Computed values

We ran DFT (PBEsol) on neutral antisite Sn on the Hf sublattice in HfSnO4 (No. 65) (24-atom cell, μi = μi(pure element)) and found that its defect formation enthalpy ΔHf is 5.58 eV. We ran PET-OMat-S (machine-learned potential) on the neutral Li self-interstitial in B1 lithium chloride (54-atom simulation cell, Li-rich chemical potentials) and found that its defect formation enthalpy ΔHf is 0.39 eV. When the neutral Rh self-interstitial in BaSrRh4Ge4 (No. 12) (30-atom cell, μi = μi(pure element)) is calculated with DFT (PBEsol) (remark: doubtful), the defect formation enthalpy ΔHf is 1.16 eV. We ran PET-OMat-S (machine-learned potential) on a neutral P vacancy defect in chalcopyrite magnesium silicon phosphide (No. 122) (32-atom cell, μi = μi(pure element)) and found that its defect formation enthalpy ΔHf is 2.75 eV. We ran MS2 on a neutral Cl vacancy defect (site 2 of 3) in Cs6Cl5Br (No. 65) (24-atom cell, μi = μi(pure element)) (remark: doubtful: it includes the strain energy of another functional's geometry) and found that its defect formation enthalpy ΔHf is 4.54 eV. When a neutral Cs interstitial in CsKTl2O2 (P-1) (36-atom cell, from the pure elements) is calculated with r2SCAN meta-GGA, the defect formation enthalpy ΔHf is 1.63 eV. We ran DFT (PBEsol) on a neutral Ge vacancy defect (site 5 of 7) in SnGe7 (No. 156) (32-atom simulation cell, Sn-rich chemical potentials) (remark: doubtful) and found that its defect formation enthalpy ΔHf is 2.15 eV. When a neutral Au-on-Cu antisite (11-fold site) in Au3Cu3Sn2 (Amm2) (32-atom cell, from the pure elements) is calculated with DFT-LDA, the defect formation enthalpy ΔHf is -0.15 eV. When neutral antisite Mo on the W sublattice in WMoS3Se (No. 156) (24-atom cell, μi = μi(pure element)) is calculated with revPBE (remark: doubtful: it includes the strain energy of another functional's geometry), the defect formation enthalpy ΔHf is -0.33 eV. When neutral H in an interstitial position in rock-salt yttrium monoselenide (32-atom simulation cell, Y-rich chemical potentials) is calculated with DFT (PBEsol) (remark: doubtful), the defect formation enthalpy ΔHf is -0.09 eV. We ran MACE-MPA-0+D3(BJ) (machine-learned potential) on the neutral S self-interstitial in Mo2SSe3 (No. 164) (36-atom cell, μi = μi(pure element)) and found that its defect formation enthalpy ΔHf is 1.15 eV. We ran DFT (PBEsol) on a neutral C vacancy defect (site 2 of 3) in Si2CGe (No. 8) (36-atom cell, μi = μi(pure element)) (remark: doubtful) and found that its defect formation enthalpy ΔHf is 0.17 eV. When a neutral La vacancy defect in LaPtSb (No. 216) (24-atom cell, μi = μi(pure element)) is calculated with DFT (PBEsol), the defect formation enthalpy ΔHf is 5.37 eV. We ran DFT (PBEsol) on a neutral Ti vacancy defect (4-fold site) in a sheet of Ti2N2FBr (24-atom cell, μi = μi(pure element)) and found that its defect formation enthalpy ΔHf is 9.99 eV. When a neutral Ti vacancy defect in Ba2ZrTiO6 (No. 99) (40-atom cell, μi = μi(pure element)) is calculated with r2SCAN+D3(BJ)-ATM, the defect formation enthalpy ΔHf is 16.95 eV. We ran DFT-LDA on a neutral Cd vacancy defect in cadmium chloride (CdCl2) (No. 166) (48-atom simulation cell, Cd-rich chemical potentials) (remark: doubtful: it includes the strain energy of another functional's geometry) and found that its defect formation enthalpy ΔHf is 5.74 eV.